{"formula": "cubic HfO2", "case": "P = 6 GPa", "xc": "WC", "hole effective mass (harmonic mean over directions) [mₑ]": 0.717}
{"formula": "PbZrO3", "sg": "Pm-3m, #221", "case": "keeping the PbTiO3 lattice", "xc": "GGA-PBEsol", "hole effective mass (harmonic mean over directions) [mₑ]": 0.371}
{"formula": "SiGeN2O", "sg": "P21, #4", "case": "+2% biaxial strain in (100), no Poisson relaxation", "xc": "GGA-PBE", "hole effective mass (harmonic mean over directions) [mₑ]": 3.890}
{"formula": "GaLuO3", "sg": "R-3", "xc": "GGA-PBE", "remark": "doubtful", "hole effective mass (harmonic mean over directions) [mₑ]": 1.657}
{"formula": "Ga5BP6", "sg": "Cm, #8", "xc": "r²SCAN", "hole effective mass (harmonic mean over directions) [mₑ]": 0.256}
{"formula": "Hf3GeO8", "sg": "P-4m2, #115", "xc": "GGA-PBEsol", "hole effective mass (harmonic mean over directions) [mₑ]": 1.289}
{"formula": "NaLiB2O4", "sg": "I-4", "case": "-3.6% uniaxial strain along [110]", "xc": "PBE+D3(BJ)", "remark": "doubtful", "hole effective mass (harmonic mean over directions) [mₑ]": 3.999}
{"formula": "ScAgSe2", "sg": "R3m, #160", "xc": "mBJ", "hole effective mass (harmonic mean over directions) [mₑ]": 0.453}